{"compound": "AgFe4F14", "space_group": "C2/c", "method": "r2SCAN+U", "largest atomic moment [μB]": 4.08, "magnetisation [T]": 0.00, "lead of parallel spins over the best other order [meV per magnetic atom]": -128}
{"compound": "BaN2", "space_group": "P42/mnm", "method": "r2SCAN meta-GGA", "largest atomic moment [μB]": 0.24, "magnetisation [T]": 0.00, "lead of parallel spins over the best other order [meV per magnetic atom]": -35.5}
{"compound": "hexagonal Co2NbAs3", "space_group": "#187", "method": "r2SCAN+rVV10", "remark": "the magnetic order is undecided", "largest atomic moment [μB]": 0.34, "magnetisation [T]": 0.00, "size of the spin polarisation at Fermi level [%]": 0.00, "lead of parallel spins over the best other order [meV per magnetic atom]": -1}
{"compound": "trigonal Mn4SiB", "space_group": "#156", "method": "r2SCAN meta-GGA", "largest atomic moment [μB]": 3.63, "magnetisation [T]": 0.60, "size of the spin polarisation at Fermi level [%]": 1, "lead of parallel spins over the best other order [meV per magnetic atom]": -56}
{"compound": "Fe2GeO5", "space_group": "Pmc21", "method": "HSE06 hybrid DFT", "largest atomic moment [μB]": 3.88, "magnetisation [T]": 0.00, "lead of parallel spins over the best other order [meV per magnetic atom]": -270.8}
{"compound": "CuCd3O4", "space_group": "C2/m", "method": "r2SCAN+U", "largest atomic moment [μB]": 0.66, "magnetisation [T]": 0.00, "lead of parallel spins over the best other order [meV per magnetic atom]": -7}
{"compound": "tetragonal VMg5O6", "space_group": "#123", "method": "r2SCAN+U", "largest atomic moment [μB]": 2.16, "magnetisation [T]": 0.00, "lead of parallel spins over the best other order [meV per magnetic atom]": -211}
{"compound": "monoclinic ErEuCe3N5", "space_group": "#11", "method": "r2SCAN meta-GGA", "remark": "4f moments left out; the magnetic order is undecided", "largest atomic moment [μB]": 6.52, "magnetisation [T]": 0.00, "size of the spin polarisation at Fermi level [%]": 0.00, "lead of parallel spins over the best other order [meV per magnetic atom]": -2}
{"compound": "orthorhombic VScO3", "space_group": "#62", "method": "r2SCANh", "largest atomic moment [μB]": 1.50, "magnetisation [T]": 0.00, "lead of parallel spins over the best other order [meV per magnetic atom]": -2}
{"compound": "tetragonal V2Ti2Zn3LiN8", "space_group": "#81", "method": "r2SCAN meta-GGA", "remark": "the magnetic order is undecided", "largest atomic moment [μB]": 0.23, "magnetisation [T]": 0.05, "size of the spin polarisation at Fermi level [%]": 68}
{"compound": "CoPdGe", "space_group": "P4/nmm", "method": "r2SCAN meta-GGA", "largest atomic moment [μB]": 1.20, "magnetisation [T]": 0.00, "size of the spin polarisation at Fermi level [%]": 0.00, "lead of parallel spins over the best other order [meV per magnetic atom]": -12}
{"compound": "MnFe", "space_group": "R-3m", "method": "r2SCAN meta-GGA", "largest atomic moment [μB]": 3.81, "magnetisation [T]": 1.97, "size of the spin polarisation at Fermi level [%]": 54, "lead of parallel spins over the best other order [meV per magnetic atom]": -35}
{"compound": "Gd4O5", "space_group": "P2", "method": "r2SCAN meta-GGA", "largest atomic moment [μB]": 8.32, "magnetisation [T]": 0.00, "lead of parallel spins over the best other order [meV per magnetic atom]": -5}
{"compound": "tetragonal FeMg2LiTe4", "space_group": "#121", "method": "r2SCAN meta-GGA", "largest atomic moment [μB]": 3.66, "magnetisation [T]": 0.00, "lead of parallel spins over the best other order [meV per magnetic atom]": -37}
{"compound": "AgMo2O2(PO4)(P2O7)", "space_group": "P21/c", "method": "r2SCAN+U", "largest atomic moment [μB]": 0.43, "magnetisation [T]": 0.00, "lead of parallel spins over the best other order [meV per magnetic atom]": -5}
{"compound": "monoclinic TcTaLaO6", "space_group": "#12", "method": "r2SCAN meta-GGA", "largest atomic moment [μB]": 1.60, "magnetisation [T]": 0.00, "lead of parallel spins over the best other order [meV per magnetic atom]": -61}